{"compound": "an O vacancy with 2 N in place of 2 O beside it near the interface of amorphous SiO2 on amorphous InGaZnO4 (model 2)", "system": "3.2 Å into the amorphous InGaZnO4 from interface 1", "method": "HSE06", "remark": "one site in one model; a nearby site is lower; a lower state of another sort isn't counted; a lower structure may be missing; involves a charge at which two N have bonded as N2 or its anion; the defect moves or rebonds away from this site; an unsure charge correction; not checked against measurements", "passivation reaction energy (negative if exothermic) exchanging atoms with N2 molecules and O2 molecules (Fermi level at mid-gap of amorphous InGaZnO4) [eV]": -0.80}